DFT results

* yttrium aluminum telluride (Y5AlTe4) (I4/m): r²SCAN+rVV10 shear modulus 36.0 GPa, Young's modulus 90.6 GPa, Poisson ratio 0.26, density 5.65 g/cm³, hydrostatic bulk modulus 62.1 GPa, universal anisotropy index 1.5